Computed values

a bilayer of α-In2Se3-type In2S3 (fourfold side down) on α-In2Se3-type In2S3 (fourfold side up) midway between AcBbA BcCaB and AcBbA CaAbC stacking, under a vertical pressure of 2 GPa, sites lettered from the bottom, anions in capitals | optB86b-vdW (remark: not checked against measurements; a layer's own planes slip at some shifts, so it may keep its form only by symmetry) | energy (enthalpy) relative to AcBbA BcCaB stacking 42.11 meV per unit cell | interlayer distance between facing atomic planes 2.808 Å